Calculated properties

Calculations on diniobium trioxide (C2/c) with DFT (PBEsol) yield a density of electronic states g(E) within roughly 0.2 eV on either side of the Fermi level of 0.283 states/eV per atom.
With PBE0@PBE, we obtain for a (111) slab of vacancy-ordered double perovskite cesium hexachlorotellurate(IV) (Fm-3m) (film 6.0 angstroms in thickness) a calculated direct band gap of 4.535 eV.
With hybrid DFT (HSE06), we obtain for a (010) slab of Sc6Sb5Te (C2/m) (film 18.5 angstroms in thickness) a work function of 3.95 eV.
With PET-OMat-S (machine-learned potential), we obtain for GaNi4Pt4 (I4/mmm) a Voigt–Reuss–Hill shear modulus of 75.92 GPa, a Young's modulus (Voigt–Reuss–Hill average) of 203.0 GPa, an elastic stiffness constant C11 of 324.3 GPa, an elastic stiffness constant C12 of 132.6 GPa, an elastic stiffness constant C13 of 170.1 GPa and an elastic stiffness constant C33 of 275.1 GPa.
With mBEEF, we obtain for a neutral arsenic-site vacancy (site 1 of 4) in GaIn2As2Sb (Pmm2) (24-atom host supercell, chemical potentials taken from the elemental phases) (remark: doubtful: it includes the strain energy of another functional's geometry) a formation energy of 2.70 eV.
Calculations on Zn3Au4Y (R-3m) with DFT (r2SCAN) yield a calculated band gap of 0.00 eV.
With DFT (PBEsol), we obtain for a (010) slab of Al2GaCuIr2Ti3 (Amm2) (film 6.2 angstroms in thickness) a work function of 4.47 eV.
With vdW-DF2, we obtain for a (11-20) slab of SnInY4C2 (P-6m2) (film 8.9 angstroms in thickness) a work function of 2.55 eV.